First-principles data

ZrTa11Si24 (C2) by r2SCAN meta-GGA -> magnetic moment 0.00 μB per atom
MgPd14Pt (No. 123) by r2SCAN meta-GGA -> mass density 11.81 g cm⁻³, decomposition energy (negative if stable) 9 meV atom⁻¹, cohesion energy 4.18 eV/atom, Fermi-level density of states 1.21 per eV per atom
Na3ErV2O8 (P21/c) by r2SCAN meta-GGA (remark: 4f moments left out) -> magnetic moment 0.00 μB per atom
orthorhombic CaVO3 (No. 62) by r2SCAN+U -> mass density 4.29 g cm⁻³, decomposition energy (negative if stable) -3 meV atom⁻¹; vs experiment: density = 4.291 g/cm³ (perovskite type, X-ray cell volume)
FeCrTeO6 (P42nm) by r2SCAN+U -> magnetic moment 0.22 μB per atom
Cu2MgSiSeS3 (No. 31) by r2SCAN meta-GGA -> electron density-of-states effective mass 0.26 mₑ, valence-band DOS effective mass 2.04 mₑ, closest approach in energy of the next band to the lowest conduction band in the vicinity of the CBM 0.43 eV, electron effective mass in the lightest direction 0.25 mₑ, maximum directional electron effective mass 0.32 mₑ, splitting between the spin-up and spin-down conduction band minima 0.00 eV
CS2 (Cmce), (001) surface by r2SCAN+rVV10 -> specific surface energy 0.10 J m⁻²
Sc2MgO (No. 166) by r2SCAN+rVV10 -> E_f -1.61 eV/atom
C49 zirconium disilicide(0 2 1) surface by r2SCAN meta-GGA -> vacuum work function 4.83 eV; vs experiment: ZrSi2 (Cmcm): work function = 3.95 eV
ScPtSi (No. 62) by r2SCAN meta-GGA -> mass density 8.96 g cm⁻³, decomposition energy (negative if stable) -57 meV atom⁻¹, cohesion energy 6.05 eV/atom, Fermi-level density of states 0.36 per eV per atom
Mn2FeSn3 (No. 65) by r2SCAN meta-GGA -> bulk modulus K 74 GPa
Al8GeO14 (No. 26) by r2SCAN meta-GGA -> bulk modulus K 137 GPa
CsK2Au3Sb2 (No. 166) by r2SCAN+rVV10 -> magnetic moment 0.00 μB per atom
La2Rh5B4 (Fmmm) by r2SCAN meta-GGA -> shear modulus of elasticity 91 GPa, elastic modulus 234 GPa
BaMgPF (No. 129) by r2SCAN+U ΔSCF, scaled to measurement -> predicted lowest Ce³⁺ 4f → 5d excitation energy 2.99 eV
barium metaniobate (No. 55) by HSE06 with spin-orbit coupling where it matters, at 300 K -> electron density-of-states effective mass (HSE06) 1.66 mₑ
Ga2TeS2 (No. 9) by r2SCAN+rVV10 -> volume per atom 24.4 Å^3/atom
tetragonal davemaoite (monocalcium silicate) by HSE06 hybrid DFT -> theoretical direct gap Eg^dir 6.05 eV, mass density 4.25 g cm⁻³, decomposition energy (negative if stable) 225 meV atom⁻¹; vs experiment: CaSiO3 (wollastonite, P-1): density = 2.909 g/cm³ (at STP)
In3Te2Se2(0001) surface (No. 166) by DFT (PBEsol) -> vacuum work function 4.96 eV
Li2SnS3 (No. 15) by r2SCAN+rVV10 -> mass density 3.53 g cm⁻³, decomposition energy (negative if stable) -23 meV atom⁻¹, cohesion energy 3.72 eV/atom; vs experiment: density = 3.507 g/cm³ (monoclinic, X-ray density)
manganese metatitanate-I, neutral O vacancy defect, O-rich growth conditions by r2SCANh -> E_f 5.93 eV
Na2ZrTe3 (No. 12) by r2SCAN+rVV10 -> mass density 4.89 g cm⁻³, decomposition energy (negative if stable) -47 meV atom⁻¹, cohesion energy 3.75 eV/atom
Sr3CrN3 (No. 176) by r2SCAN meta-GGA -> volume per atom 19.6 Å^3/atom
Na2HgSnS4 (I-4) by r2SCAN+rVV10 -> theoretical bandgap 1.96 eV